Simulation summary

| formula | symmetry | system | theory | remark | result |
|---|---|---|---|---|---|
| monoclinic As2Se3 | - | carbon replacing arsenic, occupying 4e with 3 Se neighbours at an average 2.42 Å | r2SCAN+rVV10 with HSE06 band edges | this method missed its lab check | highest stable charge 1 e; lowest stable charge -1 e |
| an isolated pair of neutral Al and Bi atoms | - | lowest electronic state found, head-on collision, by centre-of-mass energy | scalar-relativistic ωB97M-V | not checked against measurements | distance of closest approach (at 300 eV) 0.830 Å; distance of closest approach (at 1000 eV) 0.584 Å; distance of closest approach (at 3000 eV) 0.4044 Å |
| tungsten adatom on a free-standing trigonal-prismatic (2H) WTe2 monolayer | - | - | HSE06 | the same atoms are lower as another defect; not checked against measurements | binding energy of the free neutral atom to the sheet (positive if bound) 0.84 eV |
| elementary step *Ti(N(CH3)2)3 → *Ti(N(CH3)2)2 + *N(CH3)2 over the Al-terminated Al3Ti (110) facet | - | - | RPBE//rev-vdW-DF2 | the program warned about an electronic state | activation barrier from the adsorbed reactant 1.17 eV |
| amorphous indium gallium zinc oxide with an atomic ratio of In:Ga:Zn = 1:1:2 | - | O atom (bonded to 1 Ga and 2 Zn; 2.89 Å from the defect) at interstitial H (charge +1; as a hydroxyl; nearest metals Ga at 2.4 Å, Zn at 2.5 Å, Ga at 3.2 Å, In at 3.3 Å and In at 3.6 Å) | HSE06 on r2SCAN geometries | such values missed their lab check; a learned potential made the glass | quadrupole coupling C_Q of ¹⁷O 4.94 MHz |
| adsorbate-free Ge(001)-(2×1) strained biaxially by −1.5% in the surface plane | - | reaction AsH3(g) → AsH2* + H* (dissociative adsorption) at the two atoms of one dimer (bare Ge and bare Ge), cell cross-section 2.48 nm² parallel to the surface | r2SCAN+rVV10 | not checked against measurements | adsorption energy before reaction (negative if bound) -0.82 eV; reaction energy (from the separated reactants to the product) -1.75 eV |
| 2H-MoS2 (P63/mmc) with Re on 12.5% of the Mo sites (2.3×10²¹ cm⁻³) | - | bulk layered crystal, periodic array of neutral dopants, at the undoped r2SCAN+rVV10 lattice, no spin-orbit coupling | TASK on r2SCAN+rVV10 geometries | not checked against measurements; the sampled k-points may miss some valleys | Fermi level above the conduction band edge (undoped host with as many electrons in jellium) 0.138 eV |
| Pt | Fm-3m | free-standing 3.05 nm thick (110) film, 22 atomic layers, 300 K, current along [001] | PBEsol + non-self-consistent spin-orbit coupling | not checked against measurements | ballistic conductance per width 41.1 G₀/nm; ballistic conductance per cross-sectional area 1.05 ×10¹⁵ S/m²; ratio to the bulk's ballistic conductance per area 0.594; ratio to the bulk's conductivity (at the same constant relaxation time) 0.336 |
| C2H5(ads) → C2H4(ads) + H(ads) on the Ir(211) surface | - | - | harmonic transition-state theory on optB88-vdW//rev-vdW-DF2 | the same calculation in rev-vdW-DF2 missed its lab check on barriers | log10 of the forward rate constant in s⁻¹ (200 °C) 10.0; log10 of the forward rate constant in s⁻¹ (300 °C) 10.6; log10 of the forward rate constant in s⁻¹ (400 °C) 11.0; log10 of the backward rate constant in s⁻¹ (300 °C, per site at unit coverages) 4.3 |
| amorphous indium gallium zinc oxide with an atomic ratio of In:Ga:Zn = 1:2:1 | - | O atom (neighbours Ga at 1.82 Å (which has 4 O), In at 2.06 Å (4 O), In at 2.24 Å (5 O); 3.21 Å from the defect) at an O vacancy (charge +2; the missing O was bonded to 2 Ga and 1 Zn; nearest metals Zn at 2.1 Å, Ga at 2.7 Å, Ga at 2.9 Å, Ga at 3.3 Å and Ga at 3.3 Å) | LAK with a full core hole on r2SCAN geometries | such values missed their lab check; a learned potential made the glass; includes a lasting rearrangement of the glass | shift of the onset of the O K-edge absorption (relative to the same atom without the defect) -0.58 eV; shift of the centroid of the O K-edge absorption (relative to the same atom without the defect) 0.41 eV |
| single Cs impurity atom in fluorosilicate glass (FSG) (SiOF) with 7% F | - | q = +1 e, averaged over the simulation cells | r2SCAN | not checked against measurements; the glass is a bond-switching model | barrier to migrate 10 Å from its lowest site 1.78 eV |
| substitutional Gd on the Al site at the 180° domain wall lying in the (21-30) plane of wurtzite AlN | - | IDB* wall with one kink per 2.5 unit cells, moving by kink propagation, q = 0, wall area per defect 82 Å² | HSE06 on r2SCAN+rVV10 geometries | not checked against measurements | size of its energy difference between the two domains 0.000 eV |
| gaseous N,N-dimethylpropylamine (NMe2Pr) | - | N atom (bonded to 3 C), isolated molecule | r2SCAN ΔSCF on r2SCAN+rVV10 geometries | - | core-level N 1s binding energy (from the vacuum level, calibrated to one measured line) 404.51 eV; core-level N 1s binding-energy shift (relative to N bonded to 3 H in gaseous NH3) -1.01 eV; initial-state part of the N 1s shift (relative to N bonded to 3 H in gaseous NH3) 0.39 eV; final-state (screening) part of the N 1s shift (relative to N bonded to 3 H in gaseous NH3) -1.40 eV |
| β-Si3N4 | - | boron replacing silicon paired with a nitrogen monovacancy, S = 1/2 center of charge +1 and roughly Cs symmetry, on the N site coordinated by 3 Si at 1.73 Å on average | PBEsol on HSE06 geometries | this charge is never the stable one | net spin on all the B atoms 0.02 electrons; net spin on all the N atoms 0.37 electrons; net spin on all the Si atoms 0.61 electrons |
| NF3 on the bare AlN(10-10) surface | - | adsorbed as the whole molecule, 1.08 per square nanometre | ωB97M-V//r2SCAN+rVV10 | not checked against measurements; at best metastable, as a reacted form is lower in r2SCAN+rVV10 | adsorption energy (negative if bound) -0.53 eV |
| alpha-quartz SiO2 | - | copper interstitial, charge 0, spin 1/2, about C2 symmetry, nucleus: O with 2 Si at 1.60 to 1.64 Å, 3.56 Å from the atom with the most spin, mean of 2 alike | PBEsol on HSE06 geometries | this charge is never the stable one | isotropic ¹⁷O hyperfine coupling a -10.1 MHz; axial ¹⁷O hyperfine coupling b (A∥ = a + 2b) -1.46 MHz; quadrupole coupling eQVzz/h of ¹⁷O -5.19 MHz; net spin on the atom (in its Voronoi cell) 0.011 electrons |
| amorphous In-Ga oxide (In:Ga = 3:1) | - | O atom (neighbours Ga at 1.90 Å (which has 3 O), Ga at 2.14 Å (4 O), In at 2.19 Å (6 O), In at 2.37 Å (6 O); 2.61 Å from the defect) at an O vacancy (charge 0; the missing O was bonded to 1 In and 2 Ga; nearest metals Ga at 1.6 Å, Ga at 1.9 Å, In at 2.0 Å, Ga at 3.2 Å and In at 3.2 Å) | HSE06 on r2SCAN geometries | such values missed their lab check; a learned potential made the glass | quadrupole coupling C_Q of ¹⁷O -2.65 MHz; field-gradient asymmetry η 0.18 |
| B2 adsorbate on the Al/Ir-terminated IrAl(110) facet | - | - | rev-vdW-DF2 | this method missed its lab check | formation energy (against BH3(g) and H2(g)) -1.16 eV |
| dissociation of adsorbed BH into adsorbed B and H on W(110) | - | - | RPBE//rev-vdW-DF2 | - | activation barrier from the adsorbed reactant 0.58 eV |
| MoO2Br(ads) → MoO2(ads) + Br(ads) on the Mo(321) surface | - | - | rev-vdW-DF2 | - | Mo-Br distance in the transition state (breaking bond) 3.00 Å; magnitude of the transition state's imaginary frequency (rigid slab) 38 cm-1; net Bader charge on the adsorbate in the transition state -2.03 e; zero-point correction to the forward barrier -0.01 eV |
| amorphous In-Ga-Zn oxide (In:Ga:Zn = 2:1:3) | - | In atom (bonded to 6 O at 2.08 to 2.43 Å), defect-free, quenched sample 1 | r2SCAN | such values missed their lab check, which had only other elements; a learned potential made the glass | quadrupole coupling C_Q of ¹¹⁵In -214 MHz; field-gradient asymmetry η 0.77 |
| cubic Y2O3 | Ia-3 | aluminum replacing yttrium, at the 8a Wyckoff position with 6 O nearest neighbours, average distance 2.28 Å | r2SCAN | - | distance from the Al atom to its nearest neighbour, O (charge +3) 1.77 Å; displacement of the Al atom from the lattice site (charge +3) 0.63 Å; distance from the Al atom to its nearest neighbour, O (charge +1) 1.93 Å; displacement of the Al atom from the lattice site (charge +1) 0.14 Å; distance from the Al atom to its nearest neighbour, O (charge 0) 2.03 Å; displacement of the Al atom from the lattice site (charge 0) 0.01 Å |
| Si adlayer on the Co(0001) surface | - | 0.85 nm² of surface per periodic cell | rev-vdW-DF2 | not checked against measurements | mean formation energy per adsorbate (1.2 per nm², against SiH4(g) and H2(g)) -0.60 eV; mean formation energy per adsorbate (11.8 per nm², against SiH4(g) and H2(g)) -0.93 eV; mean formation energy per adsorbate (14.1 per nm², against SiH4(g) and H2(g)) -0.84 eV; mean formation energy per adsorbate (18.8 per nm², against SiH4(g) and H2(g)) -0.51 eV |
| an isolated pair of neutral Xe and Tl atoms | - | lowest electronic state found, spin-unrestricted | scalar-relativistic r2SCAN | - | expectation value of S² (2.6 Å apart) 0.75; expectation value of S² (2.8 Å apart) 0.75; expectation value of S² (3 Å apart) 0.75; expectation value of S² (3.25 Å apart) 0.75; expectation value of S² (3.5 Å apart) 0.75 |